With PBEsol, we obtain for a Hf monomer on Pd(100) a ΔEex (exchange with a surface atom) of -1.014 eV.
With PBEsol, we obtain for a Ge monomer on Rh(110) a ΔEex (exchange with a surface atom) of 0.600 eV.
Calculations on a single Ni adatom on Cu(110) under 3% of biaxial compression with r2SCAN+rVV10 yield a ΔEex (exchange with a surface atom) of -0.266 eV.
With PBEsol, we obtain for a single Co adatom on Ru(0001) with Mg in a quarter of its top layer (remark: the added element's arrangement is assumed) a ΔEex (exchange with a surface atom) of 0.711 eV.